DFT results

At the r2SCAN level, a neutral vacant S site (Va_S) in tetragonal InSc2S4 [I4_1/amd, #141] (supercell of 28 atoms) shows a mean outward relaxation of the nearest neighbours around the defect of -0.020 angstrom and a largest displacement magnitude among host-lattice atoms of 0.738 angstrom.

According to r2SCAN, a neutral vacant Pt site (Va_Pt) (next to 3 Mo and 9 Pt) in hexagonal Pt5Mo [P-62m, #189] (supercell of 36 atoms) has a mean outward relaxation of the nearest neighbours around the defect of -0.052 angstrom and a largest displacement magnitude among host-lattice atoms of 0.107 angstrom.

According to r2SCAN, a neutral vacant O site (Va_O) (site 2 of 2) in monoclinic RuLiO3 [C2/m, #12] (supercell of 30 atoms) has a mean outward relaxation of the nearest neighbours around the defect of 0.116 angstrom and a largest displacement magnitude among host-lattice atoms of 0.267 angstrom.

At the r2SCAN level, a neutral vacant Mo site (Va_Mo) (site 2 of 2) in orthorhombic RhIrMo2 [Pmm2, #25] (supercell of 32 atoms) shows a mean outward relaxation of the nearest neighbours around the defect of -0.032 angstrom and a largest displacement magnitude among host-lattice atoms of 0.079 angstrom.